Calculated properties

We ran r2SCAN+U on the nickel oxide Ni₉O₁₀ (P2/m) (remark: the magnetic order is undecided) and found that its net magnetic moment is 0.1 μB per atom.
We ran DFT (PBE) on SiC (R-3) and found that its formation energy is 0.1 eV per atom. In the lab, SiC (phase not stated) shows a formation enthalpy of -65.3 kJ/mol, or -0.338 eV/atom (298 K).
We ran hybrid DFT (HSE06) on the sodium magnesium niobium oxide Na₃MgNbO₅ (P2/c) and found that its calculated band gap is 4.5 eV.
We ran r2SCAN+U on the nickel chromium vanadium oxide NiCrVO₇ (P1) and found that its density is 3.59 g/cm³ and its energy above competing phases is 123 meV/atom.
When the neodymium phosphide NdP (Fm3̄m) is calculated with r2SCAN+rVV10 (remark: 4f moments left out), the net magnetic moment is 0.0 μB per atom.
When the silver niobium fluoride AgNbF₆ (R3̄) is calculated with r2SCAN+U, the formation energy is -2.9 eV per atom.
We ran DFT (r2SCAN) on the sodium zinc fluoride Na₂ZnF₄ (P2/c) and found that its density is 3.28 g/cm³ and its cohesive energy is 3.81 eV/atom.
When NaAlO2 (Pna21) is calculated with DFT (PBE), the density is 2.67 g/cm³, the energy above competing phases is -111 meV/atom and the cohesive energy is 5.25 eV/atom. As measured, it has a density of 2.754 g/cm³ (orthorhombic).